[HSE06] 4H-silicon carbide (P6_3mc, #186), complex formed by a carbon monovacancy and a substitutional germanium impurity at the silicon site, hk configuration, Si(h) and C(k) sites, total magnetic moment 0 μ_B for q = +2 and 1 μ_B for q = +1 (remark: such energies were too low in their lab check): vertical luminescence energy for conduction-band electron capture, initial defect charge +2 = 0.97 eV, vertical photoionisation energy for electron release from charge state +1 = 2.10 eV, vertical optical emission energy, defect to valence band, charge +1 before capture = 1.04 eV, Franck-Condon photoionization energy for hole release from charge +2 = 2.17 eV
[HISS] rutile titania, substitutional copper impurity at the titanium site, spin magnetic moments of 1 and 0 μB in charge states -2 and -3, respectively (remark: depends on the cell's size; the host also self-traps holes; such values missed their lab check): vertical optical emission energy, defect to valence band, charge -3 before capture = 2.73 eV